At the DFT-HSE06 level, In substituting for Si near the a-SiO2/a-InGaZnO4 interface (5.5 Å into the amorphous SiO2 from interface 1, at a site bonded to 4 O) (remark: one site in one model; involves a charge at which the stack's own anions bond to each other; this method missed its lab check) shows a U_eff (q = 0) of 0.22 eV. At the HISS level, N on O's site near the interface of amorphous Al2O3 on amorphous InGaZnO4 (2.7 Å into the amorphous InGaZnO4 from interface 2, at a site bonded to 1 Ga + 2 In + 1 Zn) (remark: one site in one model; a nearby site is lower; a lower state of another sort isn't counted; includes a wider rearrangement of the stack; an unsure charge correction; the same calculation in HSE06 missed its lab check) shows a U_eff (q = +2) of 0.90 eV. According to TASK, an O vacancy near the interface of monoclinic ZrO2(001) on amorphous SiO2 (2.6 Å into the monoclinic ZrO2 from interface 2, at a site bonded to 4 Zr) (remark: one site in one model; the same calculation in HSE06 missed its lab check) has a U_eff (q = +1) of 0.10 eV. At the HISS level, a silicon vacancy near the interface between SiO2 and Si(001) in model 3 (3.4 Å into the Si from interface 1, at a site bonded to 4 Si) (remark: one site in one model; a nearby site is lower; a lower state of another sort isn't counted; includes a wider rearrangement of the stack; the same calculation in HSE06 missed its lab check) shows a U_eff (q = -1) of 0.50 eV. At the DFT-r2SCAN level, interstitial hydrogen near the interface between amorphous ZrO2 and the underlying amorphous Al2O3 (1.9 Å into the amorphous ZrO2 from interface 2, bonded to 1 O at charge +1, bonded to 2 Zr at charge -1) (remark: one site in one model; the H stays a proton, with its electrons on the stack's own atoms; the same calculation in HSE06 missed its lab check) shows a U_eff (q = 0) of -0.76 eV. At the TASK level, H_i defect near the interface of nitrided SiO2 on the (11-20) face of 4H-SiC (3.7 Å into the 4H-SiC from interface 1, bonded to 1 C + 1 Si at charge +1, bonded to 3 Si at charge -1) (remark: one site in one model; the same calculation in HSE06 missed its lab check) shows a U_eff (q = 0) of -1.41 eV. At the DFT-HSE06 level, N_O near the Al2O3/GaN(0001) interface (1.1 Å into the amorphous Al2O3 from interface 1, the Ga face, (0001), of GaN against Al2O3, at a site bonded to 2 Al + 1 Ga) (remark: one site in one model; includes a wider rearrangement of the stack; not converged with the cell's size; this method missed its lab check) shows a U_eff (q = +4) of 0.54 eV. At the TASK level, interstitial H near the interface of Al2O3 on As-terminated GaAs(001) (1.0 Å into the GaAs from interface 2, the lower As-terminated (001) face of GaAs against Al2O3, bonded to 1 As at charge +1, bonded to 1 As at charge -1) (remark: one site in one model; the same calculation in HSE06 missed its lab check) shows a U_eff (q = 0) of -0.72 eV. According to HISS, the O2 interstitial in amorphous Ga-Zn oxide with a cation ratio of Ga:Zn = 2:1 (mean over sites beside voids) (remark: a learned potential made the glass; not checked against measurements, and a related check on crystals missed) has an effective correlation energy U_eff of 0.15 eV. At the TASK level, Ga vacancy near the pseudomorphic Al0.5Ga0.5N/GaN(0001) interface (4.2 Å into the GaN from interface 2, the N face, (000-1), of GaN against Al0.5Ga0.5N, at a site bonded to 4 N) (remark: one site in one model; the defect moves or rebonds away from this site; a broken-symmetry spin state; the same calculation in HSE06 missed its lab check) shows a U_eff (q = +2) of -0.77 eV and a U_eff (q = +1) of 0.39 eV. At the DFT-r2SCAN level, H_i near the Si3N4/Al0.25Ga0.75N interface, both polar faces of Al0.25Ga0.75N (0.1 Å into the amorphous Si3N4 from interface 2, the N face, (000-1), of Al0.25Ga0.75N against Si3N4, bonded to 1 N at charge +1, bonded to 1 Si at charge -1) (remark: one site in one model; includes a wider rearrangement of the stack; the H stays a proton, with its electrons on the stack's own atoms; its depth differs with its charge; the same calculation in HSE06 missed its lab check) shows a U_eff (q = 0) of -2.73 eV. At the HISS level, an O vacancy near the interface of amorphous La2O3 on amorphous HfO2 (1.2 Å into the amorphous La2O3 from interface 1, at a site bonded to 1 Hf + 3 La) (remark: one site in one model; the same calculation in HSE06 missed its lab check) shows a U_eff (q = 0) of 0.77 eV and a U_eff (q = -1) of 0.28 eV. According to DFT-r2SCAN, interstitial H near the interface of HfSiO4 on Si(001) (0.2 Å into the amorphous HfSiO4 from interface 1, the upper (001) face of Si against HfSiO4, bonded to 1 Hf + 1 Si at charge +1, bonded to 1 Si at charge -1) (remark: one site in one model; includes a wider rearrangement of the stack; its rebonding leaves an atom further out short of a bond; not converged with the cell's size; the same calculation in HSE06 missed its lab check) has a U_eff (q = 0) of -1.45 eV. At the HISS level, S on O's site near the interface of amorphous HfO2 on monolayer WS2 (6.0 Å into the amorphous HfO2 from interface 1, at a site bonded to 3 Hf) (remark: one site in one model; the same calculation in HSE06 missed its lab check) shows a U_eff (q = +1) of -1.25 eV. According to DFT-HSE06, the O-site N dopant in amorphous InGaZnO (In/Ga/Zn = 2/3/1) (at an O site originally bonded to Ga at 1.98 Å, In at 2.14 Å, In at 2.20 Å, In at 2.28 Å) (remark: a learned potential made the glass; not checked against measurements, and a related check on crystals missed; a single hole may be bound too weakly; one site in one model) has an effective correlation energy U_eff of -1.88 eV. According to DFT-HSE06, oxygen vacancy near the a-HfO2/a-Al2O3 interface (1.9 Å into the amorphous HfO2 from interface 1, at a site bonded to 3 Hf) (remark: one site in one model; this method missed its lab check) has a U_eff (q = 0) of 0.51 eV and a U_eff (q = -1) of 0.00 eV. According to TASK, O interstitial (O_i) near the interface, m-HfO2(001) on a-SiO2 (2.2 Å into the monoclinic HfO2 from interface 1, bonded to 2 Hf + 1 O at charge +2, bonded to 2 Hf + 1 Si at charge -2) (remark: one site in one model; the defect moves or rebonds away from this site; not converged with the cell's size; its depth differs with its charge; the same calculation in HSE06 missed its lab check) has a U_eff (q = +1) of 0.80 eV, a U_eff (q = 0) of -0.68 eV and a U_eff (q = -1) of 0.16 eV. At the TASK level, interstitial nitrogen near the interface between amorphous Al2O3 and the underlying amorphous InGaZn4O7 (1.7 Å into the amorphous InGaZn4O7 from interface 1, bonded to 1 Al + 2 O at charge +3, bonded to 1 O + 3 Zn at charge -1) (remark: one site in one model; its depth differs with its charge; the same calculation in HSE06 missed its lab check) shows a U_eff (q = 0) of 0.88 eV. According to TASK, a Ga vacancy near the interface of pseudomorphic Al0.25Ga0.75N on GaN(0001) (1.6 Å into the GaN from interface 2, the N face, (000-1), of GaN against Al0.25Ga0.75N, at a site bonded to 4 N) (remark: one site in one model; the defect moves or rebonds away from this site; a broken-symmetry spin state; the same calculation in HSE06 missed its lab check) has a U_eff (q = +2) of -1.12 eV and a U_eff (q = +1) of 0.42 eV. According to DFT-HSE06, the O-site N dopant in amorphous InGaZnO (In/Ga/Zn = 1/1/4) (mean over sites) (remark: a learned potential made the glass; not checked against measurements, and a related check on crystals missed; a single hole may be bound too weakly) has an effective correlation energy U_eff of 0.19 eV. At the DFT-HSE06 level, a vacancy on the Ge site near the interface of SiO2 and relaxed Si0.25Ge0.75 (001) (9.0 Å into the Si0.25Ge0.75 from interface 2, at a site bonded to 3 Ge + 1 Si) (remark: one site in one model; not converged with the cell's size; this method missed its lab check) shows a U_eff (q = -3) of 0.33 eV. At the TASK level, V_Si near the Al2O3/4H-SiC(0001) interface (5.9 Å into the 4H-SiC from interface 1, the Si face, (0001), of 4H-SiC against Al2O3, at a site bonded to 4 C) (remark: one site in one model; the defect moves or rebonds away from this site; the same calculation in HSE06 missed its lab check) shows a U_eff (q = +1) of 0.76 eV, a U_eff (q = 0) of -0.84 eV and a U_eff (q = -1) of 1.00 eV. According to HISS, N substituting for O near the a-Al2O3/a-InGa3Zn2O8 interface (0.2 Å into the amorphous InGa3Zn2O8 from interface 1, at a site bonded to 1 Al + 1 Ga + 1 Zn) (remark: one site in one model; a nearby site is lower; a lower state of another sort isn't counted; includes a wider rearrangement of the stack; not converged with the cell's size; an unsure charge correction; its depth differs with its charge; the same calculation in HSE06 missed its lab check) has a U_eff (q = +4) of 1.04 eV. At the TASK level, a Ga vacancy near the interface of Al2O3 on As-terminated In0.5Ga0.5As(001) (2.4 Å into the In0.5Ga0.5As from interface 1, the upper As-terminated (001) face of In0.5Ga0.5As against Al2O3, at a site bonded to 4 As) (remark: one site in one model; includes a wider rearrangement of the stack; the carrier is trapped on other atoms nearby; not converged with the cell's size; the same calculation in HSE06 missed its lab check) shows a U_eff (q = -2) of -0.13 eV.